First-principles data

PET-OMat-S (machine-learned potential) gives In2B2P3As in #25 (-0.75% biaxial strain in the (100) plane) an E_strained − E_unstrained of 0.676 meV/atom and an average of the two in-plane principal stresses (tension taken as positive) of -0.788 GPa.
DFT (LDA) gives a 2D slab of WS2 (+3% biaxial strain in its plane) an E_strained − E_unstrained of 27.71 meV/atom and an average in-plane stress (tensile positive) of 5.136 N/m.
DFT-PBEsol predicts that AlGa2N3 in #156 (+4.5% biaxial strain in the (0001) plane) has an E_strained − E_unstrained of 57.70 meV/atom and an average of the two in-plane principal stresses (tension taken as positive) of 17.29 GPa.
PET-MAD-S 1.6 (machine-learned potential) gives ZrPb2GeO6 in #38 (-3.6% biaxial strain in the (100) plane, other dimensions held) an E_strained − E_unstrained of 25.64 meV/atom and an average of the two in-plane principal stresses (tension taken as positive) of -9.204 GPa.